First-principles data

r2SCAN+U gives Bi2FeAlO6 (space group R3) (at 300 K) a median free path (heat carriers) of 51 nm, a median speed (heat carriers) of 2.8 km/s and a median lifetime (heat carriers) of 14 ps.